DFT results

Co4 Fe1 Ga5 [P4/mmm]; DFT (LDA); N(E) within ~0.2 eV of EF 0.775 states/eV per atom; spin polarization ratio near the Fermi energy -28.08 %; largest local magnetic moment (spin contribution) 1.619 Bohr magnetons
Al4 Co3 Cu1 [P2/m], +2.4% uniaxial strain along [001]; PET-OMat-S (machine-learned potential); strain energy 4.474 meV/atom; stress along the uniaxial loading direction (positive for tension) 4.854 GPa